Computed values

DD-r²SCAN run on β-silicon nitride in P63/m, substitutional Nb on the Si site, net magnetization 0 μB (q = +1), 1 μB (q = 0) (remark: such values missed their lab check) finished: vertical photoluminescence energy for electron capture at charge +1 = 3.21 eV, E_opt (vertical), electron photoionization to the conduction band from charge 0 = 4.70 eV, classical (Franck-Condon) emission energy for radiative hole capture at charge 0 = 2.25 eV, vertical photoionisation energy for hole release from charge state +1 = 3.75 eV
r2SCAN run on α-Al2O3 in R-3c, Ta on Al's site, charge +2, atom: O with 3 Al at 1.89 to 2.08 Å and 1 Ta at 1.91 Å, 1.9 Å from the defect finished: net Bader charge on O in the ground state = -1.45 e, change in O Bader charge relative to the perfect crystal = 0.22 e
PBEsol run on Mn substituting for Ni at the Σ5 (310)[001] symmetric tilt grain boundary in CsCl-type NiAl, one solute atom per 0.78 nm² (remark: not checked against measurements) finished: effect of solute on work of separation, per solute atom, Rice-Wang (positive = cohesion-enhancing, negative = embrittling), without solute rearrangement to other surface sites = 0.44 eV
r²SCAN+rVV10 run on AlN(10-10), with one NH2 on each top Al and one H on each top N, reaction N-H* + GaMe3 → N-GaMe2* + CH4 (first ligand exchange), 0.93 nm² cell finished: post-reaction HOMO level of the slab relative to E_vac (any gaseous by-product removed) = -5.38 eV, vacuum-aligned lowest empty level of the slab after reaction and purge of any gaseous product = -1.27 eV, change in outward dipole moment per cell from the pre-reaction to the post-reaction surface (any gaseous product removed) = -0.05 e Å
r2SCAN run on β-Ga2O3 in C2/m, Si on Ga's site next to interstitial O, charge +1, on the Ga site with 4 O at 1.84 to 1.87 Å and the O site with 3 Ga at 1.84 to 1.94 Å finished: q_Bader(O) for one atom 0.8 Å from the defect center = -0.83 e, q_Bader(O) for one atom 1.7 Å from the defect center = -0.71 e, q_Bader(O) for one atom 1.9 Å from the defect center = -1.50 e, average Bader charge of 2 O atoms 2.1 Å from the defect center = -1.48 e, average Bader charge of 2 O atoms 2.9 Å from the defect center = -1.28 e, 2-atom average QTAIM charge for the lower-valued of 2 kinds of Ga site 3.0 Å from the defect centre = 1.92 e
HSE06 run on interstitially incorporated O2 molecule in amorphous indium-gallium oxide (In:Ga molar ratio of 2:1), at a site next to a void, relaxing in charge state 0 to triplet O2 with one O–In bond of 2.62 Å and the other O not bonded to any metal (remark: a learned potential made the glass; not checked against measurements, and a related check on crystals missed; one site in one model) finished: (2-/0) thermodynamic transition level below the conduction band edge = 0.38 eV, (-/0) thermodynamic transition level below the conduction band edge = 0.54 eV, (2-/-) thermodynamic transition level below the conduction band edge = 0.22 eV
r2SCAN run on scandium monosilicide in Cmcm, jump of one host Si atom into a neighboring Si vacancy, jump vector (0, 0, -1) in fractional coordinates, jump length 3.67 Å (remark: not checked against measurements; not relaxed in its magnetic state) finished: energy barrier Eb = 3.38 eV
r²SCAN-D4//ωB97X-D3(BJ) run on gas-phase dissociative ionization e⁻ + ZrCpCl2 → ZrCl2 + Cp⁺ + 2 e⁻ (remark: not checked against measurements) finished: thermochemical threshold at 0 K = 12.77 eV
PBEsol run on tungsten disilicide in I4/mmm, randomly placed Si atoms on W sites, defect-to-lattice-site ratio 5.8:100, corresponding to 17% of the tungsten positions finished: typical W–W NN distance = 3.18 Å, typical nearest-neighbor distance from W to Si = 2.58 Å, typical Si–Si NN distance = 2.54 Å
r²SCAN-D4//ωB97X-D3(BJ) run on the gas-phase dissociation BH2(CO) → BH(CO) + H (remark: not checked against measurements) finished: bond dissociation energy (BDE) at 0 K = 3.69 eV
ωB97X-D3(BJ) run on the reactant complex of the gas-phase ligand exchange TaCl5 + AlH(CH3)2 → TaHCl4 + Al(CH3)2Cl, singlet finished: ΔS(298 K, 1 bar) relative to separated reactants = -185.2 J/(mol K), r(Ta–C) for the extra bond linking the two reactants = 2.36 Å, Mayer bond order of the additional Ta–C bond between the two reactants = 0.66, Hirshfeld charge of the first reactant fragment = 0.02 e
r²SCAN with HSE06 band edges run on c-indium oxide, Pd at an interstitial site (remark: a lower state may be missing; less sure for a partly filled d or f shell; an unsure finite-size correction; the host's gap may be too narrow) finished: (3+/4+) thermodynamic transition level above the valence band edge = 0.67 eV, (3+/4+) thermodynamic transition level below the conduction band edge = 1.93 eV, (2+/3+) thermodynamic transition level above the valence band edge = 0.99 eV, (2+/3+) thermodynamic transition level below the conduction band edge = 1.61 eV